LuCu₃O₆ (space group C2/m, no. 12) by r2SCAN+U+rVV10 => ρ 6.65 g/cm3, E_compound − E_competing phases 235 meV/atom
TaVO₅ (space group P4/n, no. 85) by r2SCAN+U+rVV10 => ρ 5.86 g/cm3, E_compound − E_competing phases -12 meV/atom
InSe (space group P3̄m1, no. 164) by r2SCAN => ρ 5.22 g/cm3, E_compound − E_competing phases -56 meV/atom, cohesive energy 3.14 eV atom⁻¹ [experiment: InSe (phase not stated): density 5.55 g/cm³]
YHgInS₄ (space group Imma, no. 74) by r2SCAN => ρ 5.14 g/cm3, E_compound − E_competing phases 39 meV/atom, cohesive energy 3.86 eV atom⁻¹
Cu2CdGeSeS3 (space group Cm) by r2SCAN => ρ 4.92 g/cm3, E_compound − E_competing phases 14 meV/atom, cohesive energy 3.51 eV atom⁻¹
Ti₂FeSi₂ (space group C2/m, no. 12) by r2SCAN => ρ 4.94 g/cm3, E_compound − E_competing phases 60 meV/atom, cohesive energy 5.32 eV atom⁻¹, N(E_F) 0.42 per eV per atom
Sc₂PtGe₆ (space group Cmmm, no. 65) by r2SCAN => ρ 7.30 g/cm3, E_compound − E_competing phases 113 meV/atom, cohesive energy 4.58 eV atom⁻¹, N(E_F) 0.34 per eV per atom
Cs₇BaSiAs₇S₁₆ (space group P1, no. 1) by r2SCAN+rVV10 => ρ 3.71 g/cm3, E_compound − E_competing phases 58 meV/atom, cohesive energy 3.50 eV atom⁻¹